Relaxed structures from a DFT study of In on Hf's site near the interface of amorphous HfO2 on amorphous InGaZnO4

They can include metastable forms and reference structures, such as a clean host or a free molecule. Learned potentials proposed many of the starting structures, and made any amorphous part.

A periodic cell (Ga20Hf39In21O160Zn20, charge -1), relaxed in r2SCAN:
260
Lattice="11 0 0 0 11 0 0 0 26.3517" pbc="T T T"
O 7.868 1.047 0.057
O 6.051 8.396 0.109
In 1.727 9.312 0.227
O 4.383 5.708 0.439
O 5.18 0.087 0.463
Ga 0.878 4.341 0.713
O 3.438 8.263 0.672
In 9.527 2.169 0.882
O 10.386 5.604 0.894
Zn 5.24 2.026 0.994
O 0.208 7.969 1.117
O 7.625 9.782 1.534
Zn 6.979 7.501 1.596
O 7.181 5.426 1.698
In 4.844 9.567 1.817
O 0.749 10.298 1.842
In 1.884 1.046 1.901
In 9.697 9.573 1.851
O 0.759 2.85 1.983
O 1.848 5.368 1.985
Zn 7.271 0.605 2.064
O 3.66 2.156 2.19
Ga 8.997 5.518 2.235
In 3.645 6.6 2.213
O 8.788 7.462 2.304
O 6.627 2.429 2.354
Ga 0.652 6.771 2.463
O 9.264 0.86 2.636
O 9.226 3.667 2.64
O 5.365 7.753 2.789
O 3.204 10.449 2.828
Zn 2.953 3.773 2.901
Zn 6.195 4.212 2.922
O 1.982 7.83 3.125
O 5.846 10.867 3.39
O 4.504 4.882 3.467
O 10.461 5.937 3.64
Ga 1.613 9.62 3.569
Zn 4.232 0.942 3.71
In 0.104 3.852 3.787
Zn 8.149 2.46 3.855
O 10.334 9.306 3.917
O 1.226 0.638 4.085
O 7.666 6.007 4.539
In 9.128 7.617 4.514
In 10.194 0.391 4.59
O 1.992 4.009 4.585
In 5.793 7.212 4.768
Ga 6.84 10.403 4.839
O 3.675 6.833 4.937
O 6.764 3.298 5.017
O 7.302 8.677 4.976
O 8.169 0.707 5.22
O 10.184 2.654 5.191
O 3.742 1.751 5.381
O 2.066 9.447 5.423
In 3.643 4.824 5.558
Ga 7.262 4.827 5.897
In 2.023 0.641 6.083
Zn 5.426 2.18 6.073
Ga 3 8.025 6.116
O 5.967 0.113 6.314
O 5.637 5.622 6.321
O 9.923 7.531 6.46
O 10.967 10.757 6.486
O 4.766 8.485 6.691
Zn 0.392 8.811 6.777
Ga 10.63 3.075 6.939
Ga 7.737 0.994 7.09
O 0.07 4.79 7.419
O 8.334 4.906 7.396
O 1.824 7.438 7.381
Ga 4.878 10.157 7.463
O 1.007 1.952 7.577
O 3.275 4.51 7.576
Ga 9.754 6.121 7.584
O 6.47 2.272 7.697
Zn 5.562 6.986 7.732
O 3.136 10.719 7.684
O 9.194 2.184 7.764
O 8.463 10.592 8.035
Zn 1.737 5.626 8.107
In 10.404 0.397 8.432
O 7.196 7.303 8.684
O 0.591 9.531 8.815
In 7.803 3.476 8.941
O 5.753 10.44 9.022
Zn 2.004 2.309 9.159
O 4.502 6.459 9.246
Ga 2.368 10.018 9.249
Ga 4.197 4.55 9.264
O 10.228 6.704 9.315
In 7.551 9.229 9.279
Zn 5.508 1.406 9.466
O 3.933 2.697 9.546
O 6.097 4.494 10.008
O 3.635 8.926 9.994
O 2.392 5.419 10.101
Ga 10.883 8.355 10.076
O 2.125 0.506 10.237
O 7.195 1.958 10.285
O 10.143 0.911 10.389
Ga 3.141 7.159 10.536
O 8.999 3.988 10.623
In 6.311 6.621 10.555
O 9.259 9.05 10.605
Ga 9.582 5.729 10.773
O 1.317 2.815 10.913
O 1.388 7.928 11.062
O 6.455 8.784 11.084
Ga 4.897 9.856 11.127
O 5.022 0.681 11.293
In 8.402 0.717 11.41
Zn 0.692 0.616 11.61
In 3.366 1.877 11.566
Ga 1.662 4.457 11.647
O 8.147 6.475 11.624
Zn 6.806 3.368 11.714
O 10.978 5.346 11.871
O 4.523 6.752 11.866
O 3.45 3.937 12.167
In 9.942 3.284 12.494
O 0.233 9.922 12.543
In 8.573 8.486 12.569
O 4.21 9.412 12.798
O 7.931 2.208 12.907
Ga 4.448 5.239 12.881
Ga 1.04 8.326 12.958
O 7.973 10.519 13.005
O 6.171 4.548 13.148
O 2.553 0.922 13.196
O 10.699 1.508 13.15
O 1.998 6.705 13.433
O 10.36 7.522 13.399
O 1.028 3.964 13.496
Zn 5.519 8.29 13.509
Zn 7.726 5.814 13.732
O 7.21 7.65 13.862
O 9.341 4.646 13.994
Zn 10.341 10.715 14.002
Hf 0.191 5.757 14.127
Zn 3.228 10.347 14.142
In 1.44 2.119 14.428
Hf 7.42 0.965 14.608
O 4.242 5.527 14.711
O 1.838 8.85 14.744
O 5.667 2.252 15.055
Hf 2.978 7.139 15.258
O 4.706 8.209 15.338
Hf 5.632 4.224 15.398
O 8.956 10.873 15.378
O 0.628 0.235 15.547
O 8.437 2.352 15.721
O 7.304 5.198 15.703
O 6.088 10.824 15.718
O 1.627 5.665 15.806
O 2.957 2.651 15.867
O 10.177 6.016 15.93
O 0.105 2.776 15.957
O 3.343 10.731 16.053
Hf 9.179 4.257 16.19
Hf 4.5 1.272 16.506
Hf 9.999 1.148 16.567
Hf 1.298 9.714 16.719
Hf 5.838 9.05 16.771
O 7.514 8.055 16.922
O 2.405 7.832 17.142
O 10.801 8.247 17.147
O 5.363 4.268 17.34
Hf 1.75 3.318 17.445
Hf 0.594 6.392 17.438
O 10.876 4.333 17.65
O 5.09 7.399 17.916
O 10.444 10.587 17.852
O 5.833 1.462 18.038
O 8.302 4.602 17.967
Hf 6.735 6.091 18.125
Hf 9.033 8.748 18.138
O 9.322 1.984 18.303
O 3.452 2.261 18.282
O 2.247 10.249 18.358
O 2.102 5.123 18.541
O 5.094 9.911 18.532
O 7.941 10.391 18.578
O 1.015 1.954 18.658
Hf 3.542 8.485 19.001
Hf 5.199 3.204 19.143
O 8.109 7.164 19.183
Hf 9.819 3.789 19.299
O 10.588 6.104 19.326
Hf 9.646 0.437 19.636
Hf 6.294 0.244 19.742
Hf 2.543 0.834 19.672
O 5.833 5.28 19.693
O 1.664 7.755 19.69
O 9.967 8.859 19.994
O 6.83 2.494 20.159
O 4.547 1.261 20.382
Hf 1.389 5.743 20.361
O 0.481 0.154 20.616
O 8.635 4.784 20.554
O 2.979 9.909 20.621
O 0.429 4.015 20.726
O 4.263 7.585 20.657
O 9.665 2.215 20.771
O 4.148 3.821 20.786
O 8.096 0.167 20.932
Hf 9.259 6.71 20.897
Hf 0.791 9.104 21.031
O 2.257 1.976 21.387
O 5.972 9.912 21.448
Hf 4.678 5.707 21.575
Hf 7.534 3.525 21.721
O 0.166 7.006 21.755
Hf 0.367 2.228 21.865
O 7.883 7.82 21.854
O 2.553 5.918 21.98
Hf 4.173 9.21 22.246
Hf 4.115 2.32 22.31
O 6.515 5.19 22.282
Hf 7.886 9.77 22.392
O 2.07 8.674 22.607
O 10.055 9.536 22.576
O 4.017 0.21 22.839
O 6.152 2.407 22.871
O 8.962 5.657 22.877
O 5.084 7.375 23.092
O 4.152 4.276 23.208
O 8.698 2.898 23.262
Hf 1.529 6.942 23.439
O 0.6 0.804 23.452
O 0.394 3.387 23.517
Hf 7.247 6.714 23.556
O 8.504 0.113 24.014
O 7.253 8.752 24.121
O 3.252 2.11 24.291
Hf 9.684 4.418 24.343
Hf 10.389 10.41 24.367
O 3.951 9.255 24.514
O 6.112 0.297 24.562
Hf 7.298 1.989 24.573
O 0.096 6.012 24.609
O 2.952 6.324 24.701
Hf 4.114 0.232 24.862
O 5.89 5.825 24.884
O 0.602 8.626 24.884
Hf 1.192 2.058 24.997
Hf 4.002 4.342 25.171
O 8.479 6.342 25.278
Hf 4.578 7.407 25.313
O 8.237 3.595 25.622
O 5.568 3.055 25.721
Hf 7.262 10.019 25.787
O 10.781 0.81 25.919
O 10.744 3.348 25.924
Hf 10.15 7.27 25.866
O 9.294 9.251 25.909
O 2.26 3.681 26.006
O 2.372 0.38 26.109
Zn 6.856 4.83 26.247

A periodic cell (Ga20Hf39In21O160Zn20, charge -1), relaxed in r2SCAN:
260
Lattice="11 0 0 0 11 0 0 0 26.3517" pbc="T T T"
O 7.883 1.027 0.071
O 6.053 8.376 0.107
In 1.738 9.286 0.224
O 4.374 5.69 0.449
O 5.188 0.071 0.471
Ga 0.879 4.317 0.711
O 3.446 8.244 0.682
In 9.55 2.133 0.891
O 10.378 5.565 0.87
Zn 5.252 2.005 1.011
O 0.219 7.933 1.117
O 7.621 9.755 1.538
Zn 6.982 7.476 1.589
O 7.18 5.398 1.698
In 4.854 9.549 1.823
In 9.7 9.549 1.842
O 0.761 10.267 1.836
In 1.891 1.021 1.892
O 0.755 2.822 1.976
O 1.843 5.345 1.986
Zn 7.286 0.584 2.074
O 3.66 2.14 2.188
Ga 9.001 5.487 2.216
In 3.645 6.581 2.223
O 8.79 7.43 2.292
O 6.624 2.401 2.395
Ga 0.658 6.751 2.473
O 9.286 0.802 2.609
O 9.22 3.634 2.632
O 5.373 7.729 2.785
O 3.21 10.432 2.832
Zn 2.949 3.75 2.903
Zn 6.198 4.197 2.934
O 1.988 7.806 3.131
O 5.847 10.845 3.387
O 4.501 4.859 3.469
O 10.454 5.91 3.626
Ga 1.615 9.6 3.558
Zn 4.245 0.931 3.707
In 0.104 3.832 3.774
Zn 8.14 2.468 3.89
O 10.339 9.276 3.903
O 1.219 0.632 4.062
In 9.125 7.596 4.504
In 10.183 0.371 4.555
O 1.984 4.006 4.582
O 7.66 5.993 4.561
In 5.802 7.209 4.766
Ga 6.839 10.398 4.842
O 3.687 6.828 4.926
O 7.308 8.673 4.97
O 6.75 3.301 5.052
O 8.158 0.717 5.196
O 10.156 2.651 5.169
O 3.736 1.76 5.364
O 2.06 9.434 5.41
In 3.645 4.819 5.543
Ga 7.246 4.829 5.933
In 2.018 0.643 6.048
Zn 5.401 2.194 6.096
Ga 3.008 8.022 6.101
O 5.95 0.134 6.297
O 5.623 5.633 6.339
O 9.924 7.506 6.448
O 10.966 10.729 6.426
O 4.764 8.512 6.666
Zn 0.398 8.778 6.748
Ga 10.602 3.077 6.918
Ga 7.699 1.009 7.076
O 0.038 4.785 7.431
O 8.297 4.921 7.446
O 1.834 7.411 7.358
O 0.995 1.959 7.515
Ga 4.863 10.179 7.456
O 3.256 4.466 7.553
Ga 9.726 6.123 7.602
O 9.155 2.195 7.727
O 6.44 2.279 7.733
Zn 5.574 7.034 7.716
O 3.114 10.726 7.656
O 8.414 10.56 7.952
Zn 1.725 5.601 8.065
In 10.363 0.356 8.319
O 7.159 7.372 8.718
O 0.571 9.51 8.771
In 7.816 3.462 8.992
O 5.726 10.471 9.017
Zn 2.001 2.345 9.081
Ga 4.205 4.58 9.214
O 4.453 6.486 9.182
Ga 2.33 10.038 9.223
O 10.148 6.729 9.327
In 7.521 9.302 9.327
Zn 5.528 1.418 9.495
O 3.924 2.749 9.577
O 6.058 4.523 10.015
O 3.604 8.958 9.978
O 2.382 5.398 10.09
Ga 10.833 8.378 10.06
O 2.117 0.554 10.174
O 10.121 0.875 10.223
O 7.21 1.961 10.344
In 6.241 6.668 10.55
Ga 3.086 7.178 10.466
O 9.232 9.09 10.646
O 8.983 4.02 10.686
Ga 9.496 5.776 10.807
O 1.3 2.848 10.853
O 1.358 7.93 10.996
O 6.387 8.828 11.116
Ga 4.824 9.888 11.153
O 4.954 0.714 11.291
Zn 0.63 0.753 11.488
In 8.547 0.821 11.511
In 3.3 1.91 11.502
Ga 1.504 4.51 11.577
O 8.055 6.534 11.646
Zn 6.67 3.364 11.732
O 4.423 6.751 11.797
O 10.952 5.526 11.869
O 3.16 3.93 12.484
O 0.434 10.036 12.487
In 8.466 8.551 12.59
In 9.736 3.357 12.697
O 10.309 1.416 12.836
O 4.074 9.481 12.819
Ga 4.292 5.307 12.878
Ga 1.067 8.387 12.889
O 7.785 2.309 12.973
O 7.883 10.585 13.032
O 5.98 4.552 13.147
O 2.486 1.113 13.224
O 1.933 6.758 13.412
O 10.321 7.707 13.394
O 0.686 3.986 13.529
Zn 5.436 8.48 13.592
Zn 7.442 5.881 13.713
O 7.093 7.744 13.891
O 9.151 4.896 13.956
Zn 10.515 10.78 13.973
Hf 0.07 5.921 14.099
Zn 3.058 10.477 14.158
In 2.037 2.705 14.377
Hf 7.555 1.008 14.627
O 4.181 5.671 14.693
O 1.831 8.883 14.773
O 5.926 2.312 15.169
Hf 2.927 7.222 15.268
O 4.649 8.316 15.411
O 9.083 10.988 15.398
O 0.635 0.053 15.531
Hf 5.366 4.215 15.478
O 8.842 2.507 15.583
O 7.081 5.274 15.743
O 1.547 5.717 15.719
O 6.215 10.853 15.779
O 3.508 3.081 15.859
O 10.085 6.106 15.926
O 0.826 2.486 16.04
O 3.42 10.949 15.999
Hf 8.932 4.464 16.144
Hf 10.245 1.236 16.529
Hf 4.721 1.284 16.543
Hf 5.853 9.081 16.808
Hf 1.221 9.655 16.784
O 7.499 8.036 16.949
O 2.364 7.798 17.175
O 10.766 8.211 17.202
Hf 0.552 6.333 17.404
Hf 1.889 3.306 17.541
O 10.826 4.236 17.467
O 5.372 4.324 17.456
O 5.061 7.431 17.95
O 10.502 10.614 17.865
O 8.237 4.62 17.989
O 5.967 1.484 18.124
Hf 6.654 6.098 18.145
O 3.524 2.174 18.244
Hf 9.009 8.717 18.175
O 9.377 1.963 18.263
O 2.285 10.255 18.345
O 2.061 5.144 18.519
O 5.104 9.949 18.548
O 7.954 10.369 18.617
O 1.082 2.06 18.826
Hf 3.523 8.502 19.026
Hf 5.254 3.204 19.217
Hf 9.857 3.779 19.235
O 8.083 7.152 19.204
O 10.579 6.032 19.275
Hf 9.651 0.453 19.61
Hf 2.593 0.814 19.695
O 1.657 7.77 19.728
Hf 6.332 0.235 19.798
O 5.81 5.308 19.76
O 9.963 8.788 20.014
O 6.865 2.529 20.242
O 4.585 1.27 20.408
Hf 1.378 5.759 20.373
O 8.657 4.758 20.509
O 0.475 0.132 20.612
O 3.003 9.919 20.638
O 9.689 2.223 20.737
O 0.439 4.027 20.731
O 4.255 7.596 20.681
O 4.12 3.812 20.794
Hf 9.249 6.672 20.875
O 8.128 0.157 20.96
Hf 0.756 9.105 21.064
O 2.287 1.933 21.428
O 5.998 9.885 21.473
Hf 4.674 5.707 21.592
Hf 0.387 2.226 21.842
Hf 7.611 3.564 21.778
O 0.15 6.955 21.752
O 7.918 7.78 21.888
O 2.551 5.905 21.984
Hf 4.141 2.316 22.336
O 6.504 5.182 22.301
Hf 4.178 9.196 22.264
Hf 7.91 9.739 22.404
O 2.068 8.656 22.61
O 10.084 9.503 22.584
O 4.049 0.199 22.853
O 6.185 2.424 22.908
O 8.922 5.533 22.861
O 5.088 7.36 23.109
O 4.152 4.265 23.221
O 8.763 2.821 23.282
O 0.601 0.787 23.446
Hf 1.531 6.922 23.443
O 0.427 3.37 23.512
Hf 7.246 6.684 23.573
O 8.52 0.075 24.025
O 7.26 8.731 24.128
O 3.276 2.095 24.312
Hf 9.704 4.378 24.352
Hf 10.408 10.392 24.377
O 3.949 9.238 24.524
O 6.129 0.277 24.573
Hf 7.329 1.956 24.573
O 0.09 5.992 24.594
O 2.946 6.31 24.709
Hf 4.131 0.214 24.875
O 5.888 5.806 24.903
O 0.61 8.601 24.888
Hf 1.207 2.034 24.985
Hf 4.005 4.321 25.184
O 8.489 6.336 25.26
Hf 4.576 7.387 25.325
O 8.237 3.582 25.611
O 5.572 3.049 25.754
Hf 7.272 9.994 25.794
O 10.803 0.777 25.922
O 10.753 3.305 25.921
Hf 10.157 7.247 25.866
O 9.306 9.229 25.921
O 2.26 3.663 26.007
O 2.383 0.356 26.108
Zn 6.836 4.777 26.258

A periodic cell (Ga20Hf39In21O160Zn20, net moment 1 μB), relaxed in r2SCAN:
260
Lattice="11 0 0 0 11 0 0 0 26.3517" pbc="T T T"
O 7.885 1.017 0.079
O 6.06 8.376 0.109
In 1.739 9.287 0.225
O 4.381 5.689 0.447
O 5.191 0.072 0.474
Ga 0.886 4.317 0.711
O 3.449 8.246 0.679
In 9.552 2.137 0.887
O 10.384 5.565 0.87
Zn 5.245 2.008 1.006
O 0.221 7.934 1.12
O 7.623 9.756 1.545
Zn 6.983 7.473 1.589
O 7.186 5.401 1.69
In 4.853 9.55 1.823
In 9.707 9.547 1.842
O 0.765 10.269 1.843
In 1.896 1.024 1.892
O 0.758 2.824 1.979
O 1.846 5.346 1.991
Zn 7.279 0.585 2.064
O 3.663 2.144 2.194
Ga 9.006 5.487 2.213
In 3.646 6.584 2.212
O 8.788 7.432 2.292
O 6.624 2.402 2.391
Ga 0.662 6.754 2.478
O 9.273 0.812 2.616
O 9.223 3.637 2.633
O 5.371 7.73 2.784
O 3.217 10.435 2.84
Zn 2.951 3.757 2.905
Zn 6.194 4.202 2.912
O 1.994 7.809 3.137
O 5.858 10.853 3.39
O 4.508 4.866 3.474
O 10.455 5.913 3.628
Ga 1.625 9.604 3.563
Zn 4.25 0.937 3.709
In 0.105 3.833 3.774
Zn 8.141 2.466 3.882
O 10.332 9.278 3.908
O 1.222 0.63 4.068
In 9.118 7.597 4.503
In 10.185 0.372 4.555
O 1.987 4 4.589
O 7.655 5.988 4.555
In 5.796 7.196 4.761
Ga 6.838 10.392 4.85
O 3.685 6.825 4.946
O 7.296 8.664 4.983
O 6.762 3.283 5.066
O 8.162 0.704 5.211
O 10.163 2.652 5.176
O 3.742 1.752 5.375
O 2.061 9.437 5.423
In 3.646 4.813 5.548
Ga 7.247 4.824 5.926
In 2.019 0.645 6.053
Zn 5.412 2.186 6.095
Ga 3.004 8.022 6.115
O 5.958 0.124 6.318
O 5.623 5.62 6.345
O 9.921 7.512 6.448
O 10.964 10.736 6.434
O 4.751 8.515 6.694
Zn 0.392 8.787 6.74
Ga 10.605 3.082 6.919
Ga 7.707 1.006 7.078
O 0.038 4.787 7.448
O 8.3 4.923 7.44
O 1.827 7.426 7.381
O 0.991 1.958 7.536
Ga 4.852 10.183 7.471
O 3.248 4.468 7.564
Ga 9.727 6.128 7.597
O 9.162 2.196 7.738
O 6.442 2.269 7.748
Zn 5.567 7.027 7.713
O 3.109 10.754 7.69
O 8.424 10.585 8.003
Zn 1.724 5.611 8.063
In 10.379 0.373 8.33
O 7.155 7.358 8.721
O 0.56 9.524 8.781
In 7.815 3.467 8.975
O 5.714 10.463 9.042
Zn 1.997 2.355 9.092
Ga 4.201 4.576 9.215
O 4.457 6.478 9.195
Ga 2.319 10.03 9.234
O 10.143 6.745 9.327
In 7.515 9.286 9.319
Zn 5.539 1.42 9.489
O 3.917 2.741 9.578
O 6.057 4.507 10.021
O 3.598 8.953 9.981
O 2.386 5.396 10.113
Ga 10.823 8.388 10.062
O 2.091 0.535 10.221
O 10.169 0.916 10.251
O 7.228 1.958 10.35
Ga 3.089 7.176 10.478
In 6.241 6.659 10.552
O 8.972 4.025 10.674
O 9.227 9.12 10.651
Ga 9.496 5.78 10.793
O 1.302 2.842 10.877
O 1.351 7.941 11.004
O 6.394 8.824 11.121
Ga 4.835 9.893 11.133
O 4.971 0.724 11.298
Zn 0.659 0.783 11.541
In 8.548 0.785 11.488
In 3.327 1.922 11.509
Ga 1.52 4.511 11.6
O 8.059 6.532 11.64
Zn 6.708 3.363 11.723
O 4.432 6.752 11.81
O 10.938 5.495 11.869
O 3.181 3.912 12.495
O 0.392 10.034 12.47
In 8.447 8.536 12.58
In 9.77 3.376 12.65
O 10.312 1.395 12.823
O 4.075 9.495 12.798
Ga 4.317 5.291 12.874
Ga 1.074 8.38 12.892
O 7.848 2.299 12.958
O 7.911 10.581 13.037
O 6.007 4.532 13.126
O 2.397 1.092 13.17
O 1.932 6.734 13.394
O 10.325 7.712 13.388
O 0.701 3.969 13.526
Zn 5.418 8.463 13.574
Zn 7.455 5.871 13.729
O 7.079 7.732 13.886
O 9.165 4.878 13.951
Zn 10.469 10.712 13.987
Hf 0.068 5.913 14.101
Zn 3.049 10.476 14.132
In 2.045 2.681 14.385
Hf 7.557 0.999 14.637
O 4.2 5.665 14.684
O 1.835 8.875 14.73
O 5.934 2.303 15.16
Hf 2.93 7.21 15.251
O 4.641 8.319 15.396
O 9.077 10.967 15.408
O 0.622 0.033 15.5
Hf 5.374 4.208 15.485
O 8.842 2.485 15.583
O 7.093 5.256 15.727
O 1.547 5.711 15.707
O 3.516 3.071 15.848
O 6.211 10.844 15.769
O 10.084 6.101 15.921
O 0.837 2.459 16.044
O 3.394 10.978 15.957
Hf 8.944 4.448 16.146
Hf 10.25 1.228 16.534
Hf 4.728 1.275 16.54
Hf 5.863 9.058 16.799
Hf 1.222 9.65 16.781
O 7.508 8.015 16.945
O 2.362 7.798 17.149
O 10.77 8.207 17.194
Hf 0.556 6.328 17.401
Hf 1.897 3.299 17.546
O 10.829 4.224 17.455
O 5.376 4.315 17.454
O 5.065 7.42 17.935
O 10.527 10.613 17.858
O 8.241 4.612 17.983
O 5.977 1.479 18.116
O 3.53 2.164 18.235
Hf 6.665 6.089 18.154
Hf 9.013 8.704 18.177
O 9.386 1.952 18.263
O 2.302 10.255 18.323
O 2.064 5.14 18.51
O 5.112 9.944 18.523
O 7.965 10.361 18.606
O 1.088 2.064 18.832
Hf 3.532 8.496 19.02
Hf 5.261 3.194 19.219
Hf 9.87 3.769 19.237
O 8.087 7.146 19.209
O 10.584 6.025 19.267
Hf 9.664 0.441 19.613
Hf 2.601 0.807 19.696
O 1.663 7.766 19.711
Hf 6.343 0.228 19.791
O 5.818 5.298 19.759
O 9.97 8.793 20.007
O 6.871 2.517 20.241
O 4.592 1.263 20.399
Hf 1.386 5.757 20.37
O 8.663 4.746 20.502
O 0.492 0.122 20.604
O 3.014 9.912 20.623
O 9.702 2.212 20.736
O 0.445 4.026 20.728
O 4.261 7.588 20.671
O 4.126 3.804 20.791
Hf 9.256 6.658 20.88
O 8.136 0.149 20.952
Hf 0.763 9.098 21.061
O 2.296 1.927 21.425
O 6.005 9.88 21.462
Hf 4.679 5.7 21.593
O 0.159 6.954 21.744
Hf 0.398 2.224 21.845
Hf 7.616 3.557 21.777
O 7.929 7.775 21.885
O 2.557 5.902 21.981
Hf 4.147 2.311 22.336
O 6.511 5.176 22.299
Hf 4.186 9.191 22.259
Hf 7.918 9.734 22.401
O 2.077 8.652 22.603
O 10.09 9.503 22.58
O 4.055 0.193 22.848
O 6.191 2.417 22.907
O 8.932 5.529 22.853
O 5.094 7.355 23.102
O 4.159 4.261 23.218
O 8.765 2.82 23.283
O 0.606 0.786 23.446
Hf 1.539 6.92 23.443
O 0.434 3.369 23.511
Hf 7.254 6.679 23.569
O 8.523 0.071 24.027
O 7.264 8.726 24.124
O 3.282 2.09 24.309
Hf 9.712 4.376 24.352
Hf 10.414 10.391 24.377
O 3.957 9.233 24.518
O 6.132 0.273 24.574
Hf 7.331 1.952 24.574
O 0.097 5.991 24.591
O 2.955 6.308 24.706
Hf 4.134 0.209 24.873
O 5.895 5.805 24.9
O 0.614 8.6 24.887
Hf 1.213 2.033 24.987
Hf 4.011 4.319 25.183
O 8.498 6.324 25.254
Hf 4.583 7.386 25.321
O 8.25 3.569 25.62
O 5.58 3.048 25.751
Hf 7.276 9.989 25.788
O 10.805 0.777 25.922
O 10.763 3.307 25.92
Hf 10.162 7.244 25.864
O 9.308 9.226 25.924
O 2.27 3.66 26.011
O 2.388 0.354 26.11
Zn 6.85 4.777 26.248
